DFT results

Formula  Symmetry  Theory  Result
Ga4Sb3As  I-42m, no. 121  r2SCAN+rVV10  ρ 5.56 g/cm3; decomposition energy (negative if stable) 15 meV/atom; cohesive energy 3.20 eV/atom
PdPt4  Immm, no. 71  r2SCAN  ρ 19.35 g/cm3; decomposition energy (negative if stable) 6 meV/atom; cohesive energy 5.38 eV/atom; electronic DOS g(E_F) 1.60 per eV per atom